crystal & space group & case & functional & calculated energy band gap [eV] & expt. \\
\hline
Mo$_3$Sb$_2$ & R$\bar{3}$m & at 9 GPa & r2SCAN meta-GGA & 0.0 & - \\
In3Ga2Sb5 & Cm & +2.4% uniaxial strain along [100] & r2SCAN meta-GGA & 0.0 & - \\
CoAg & Cmmm & - & DFT-LDA & 0.0 & - \\
In$_2$AlP$_2$Sb & I$\bar{4}$m2 & on the lattice of In2AlAs2Sb & HSE06 hybrid DFT & 0.6 & - \\
BC8 Si & - & -1.5% biaxial strain in the (001) plane & DFT-LDA & 0.0 & unstrained Si (BC8, Ia-3): band gap 0.03 eV (direct) \\
ScY2AlO6 & P-6m2 & - & HSE06 hybrid DFT & 4.9 & - \\
Cu$_2$ZnSnSe$_4$ & I$\bar{4}$2m & +1.5% biaxial strain in the (100) plane & DFT-LDA & 0.0 & unstrained Cu2ZnSnSe4 (I-4): band gap 1.0 eV (direct) \\
SnSiO4 & C2221 & +2.4% uniaxial strain along [100] & revPBE+D3(BJ) & 3.1 & - \\
ScSbO$_3$ & R3m & - & LAK & 4.0 & - \\
Lu$_2$FeCoC$_2$ & Pmmm & +2.4% biaxial strain in the (100) plane & r2SCAN meta-GGA & 0.0 & - \\
InI & - & ultrathin sheet & DFT-LDA & 1.8 & - \\
HfGeO$_4$ & Pmmm & at 5 GPa & HSE06@PBE & 3.2 & - \\
K$_3$InCl$_6$ & Fm$\bar{3}$m & at 1.5 GPa & HSE06@PBE & 5.3 & - \\
Sr$_2$HfSnO$_6$ & P4/mmm & at 4.5 GPa & TPSS & 2.9 & - \\
NaPd2O3 & R-3m & - & revTPSS & 0.2 & - \\
scheelite CaWO$_4$ & - & -3% biaxial strain in the (001) plane & TASK & 5.0 & - \\